## gallium zinc oxide (amorphous, 2 Ga per 1 Zn), O atom (bonded to 2 Ga and 1 Zn; 3.63 Å from the defect) at an O vacancy (charge 0; the missing O was bonded to 2 Ga and 1 Zn; nearest metals Ga at 1.5 Å, Ga at 1.7 Å, Zn at 2.6 Å, Zn at 3.2 Å and Ga at 3.6 Å)
LAK on r2SCAN geometries results
remark: such values missed their lab check; a learned potential made the glass
¹⁷O C_Q: 5.29 MHz

## amorphous In2O3, O atom (bonded to 4 In; 3.63 Å from the defect) at an O vacancy holding one H (charge -1; as H on metal; the missing O was bonded to 4 In; nearest metals In at 1.9 Å, In at 2.2 Å, In at 2.4 Å, In at 2.4 Å and In at 3.4 Å)
HSE06 on r2SCAN geometries results
remark: such values missed their lab check; a learned potential made the glass; it may ionize in a larger cell; metals trap two of the electrons, and in HSE06 such forms are almost never as stable as charge +1; includes a lasting rearrangement of the glass; the sign means little, as η is near 1
¹⁷O C_Q: 3.37 MHz

## indium zinc oxide (amorphous, 1 In per 5 Zn), O atom (bonded to 1 In and 3 Zn; 2.56 Å from the defect) at interstitial H (charge -1; as H on metal; nearest metals In at 1.8 Å, Zn at 1.8 Å, Zn at 2.8 Å, Zn at 2.9 Å and Zn at 3.0 Å)
LAK on r2SCAN geometries results
remark: such values missed their lab check; a learned potential made the glass; usually not the lowest form at this charge
¹⁷O C_Q: 2.31 MHz

## amorphous In-Ga-Zn oxide (In:Ga:Zn = 2:3:1), O atom (bonded to 1 In and 2 Ga; 2.82 Å from the defect) at an O vacancy (charge +2; the missing O was bonded to 2 In and 2 Ga; nearest metals Ga at 2.1 Å, In at 2.3 Å, Ga at 2.4 Å, In at 2.7 Å and Ga at 3.3 Å)
HSE06 on r2SCAN geometries results
remark: such values missed their lab check; a learned potential made the glass
¹⁷O C_Q: -5.17 MHz

## non-crystalline In–Ga–Zn oxide with [In]:[Ga]:[Zn] = 1:4:1, O atom (bonded to 2 Ga and 2 Zn at 1.87 to 2.33 Å), defect-free, quenched sample 3
LAK on r2SCAN geometries results
remark: such values missed their lab check; a learned potential made the glass
¹⁷O C_Q: 4.52 MHz

## indium gallium oxide (amorphous, 1 In per 2 Ga), O atom (bonded to 1 In and 2 Ga at 1.83 to 2.23 Å), defect-free, quenched sample 8
r2SCAN with semicore states results
remark: such values missed their lab check; a learned potential made the glass
¹⁷O C_Q: -3.65 MHz

## gallium zinc oxide (amorphous, 1 Ga per 5 Zn), O atom (bonded to 4 Zn; 3.89 Å from the defect) at interstitial H (charge -1; as H on metal; nearest metals Zn at 1.6 Å, Zn at 1.7 Å, Zn at 3.1 Å, Zn at 3.5 Å and Ga at 3.5 Å)
DFT-r2SCAN results
remark: such values missed their lab check; a learned potential made the glass; usually not the lowest form at this charge; includes a lasting rearrangement of the glass
¹⁷O C_Q: -1.69 MHz
η_Q: 0.21

## amorphous In-Zn oxide (In:Zn = 5:1), O atom (bonded to 4 In; to 3 In without the defect; 3.33 Å from the defect) at an O vacancy holding two H (charge +2; as one H on metal and a hydroxyl; the missing O was bonded to 2 In and 1 Zn; nearest metals Zn at 1.9 Å, In at 2.3 Å, In at 2.5 Å, Zn at 2.7 Å and In at 3.4 Å)
HSE06 on r2SCAN geometries results
remark: such values missed their lab check; a learned potential made the glass
¹⁷O C_Q: -2.39 MHz